Calculated properties

monoclinic Li4GdOsO6 in C2 by r2SCAN → EFG Vzz (Gd) 14.4 ×10²¹ V/m², ηQ(Gd) 0.11, Gd NQCC (absolute value) 441 MHz, highest NQR transition frequency for Gd 221 MHz
rhombohedral RbK2SbCl6 in R3 by r²SCAN+rVV10 → EFG Vzz (Rb) 1.52 ×10²¹ V/m², ηQ(Rb) 0.00, Rb NQCC (absolute value) 4.90 MHz, highest NQR transition frequency for Rb 2.45 MHz, EFG Vzz (Sb) -1.58 ×10²¹ V/m², ηQ(Sb) 0.00
orthorhombic LaIr2B2 in Fddd by r2SCAN → EFG Vzz (La) 11.0 ×10²¹ V/m², ηQ(La) 0.53, La NQCC (absolute value) 54.8 MHz, highest NQR transition frequency for La 11.4 MHz, EFG Vzz (B) 1.14 ×10²¹ V/m², ηQ(B) 0.95
tetragonal TiMnGa2 in P4/mmm by r2SCAN → EFG Vzz (Ti) 3.18 ×10²¹ V/m², ηQ(Ti) 0.00, Ti NQCC (absolute value) 19.0 MHz, highest NQR transition frequency for Ti 4.06 MHz, EFG Vzz (Mn) 4.14 ×10²¹ V/m², ηQ(Mn) 0.00